First-principles data

1. amorphous In-Ga-Zn oxide (In:Ga:Zn = 3:1:1), O atom (bonded to 1 In and 2 Ga; 3.18 Å from the defect) at an O vacancy holding one H (charge +1; as H on metal; the missing O was bonded to 1 In and 2 Ga; nearest metals Ga at 1.9 Å, Ga at 2.2 Å, In at 2.8 Å, In at 3.4 Å and In at 3.5 Å): HSE06 on r2SCAN geometries (remark: such values missed their lab check; a learned potential made the glass) oxygen-17 quadrupolar coupling C_Q 5.87 MHz
2. amorphous indium gallium zinc oxide with an atomic ratio of In:Ga:Zn = 10:1:1, O atom (bonded to 3 In; 3.38 Å from the defect) at interstitial H (charge -1; as H on metal; nearest metals Ga at 1.6 Å, In at 2.9 Å, In at 3.1 Å, Zn at 3.2 Å and In at 3.3 Å): DFT (r2SCAN) (remark: such values missed their lab check; a learned potential made the glass; the structure isn't a minimum in HSE06; usually not the lowest form at this charge) oxygen-17 quadrupolar coupling C_Q 3.12 MHz, EFG tensor asymmetry 0.38